LDA predicts that HfZr3TiN5 [I4mm, no. 107] has a DOS near EF (about ±0.4 eV) of 0.367 states/eV per atom.
PBEsol gives the Nb_Zr defect in ZrTiAu6 [C2/m, no. 12] (1-in-4 replacement) a DOS near EF (about ±0.4 eV) of 0.601 states/eV per atom.
PBEsol gives the neutral C_i defect in Zr4NbN5 [R-3m, no. 166] (supercell size: 30 atoms) a DOS near EF (about ±0.4 eV) of 0.306 states/eV per atom.
r2SCAN+SOC predicts that the neutral Ca_Ga defect in Ca2Cu3Ga [P63/mmc, no. 194] (supercell size: 36 atoms) has a DOS near EF (about ±0.4 eV) of 0.476 states/eV per atom.